Simulation summary

1. Cd2PI (P3m1), +1% uniaxial strain along [11-20]: PBEsol E_strain 0.394 meV/atom, longitudinal stress in uniaxial tension (+) or compression (−) 0.461 GPa
2. CdHgTe2 (P3m1), under biaxial strain of +1.5% in the (0001) plane: PET-MAD-S 1.6+D3(BJ) (machine-learned potential) E_strain 3.562 meV/atom, ⟨σ∥⟩ (tension positive) 1.078 GPa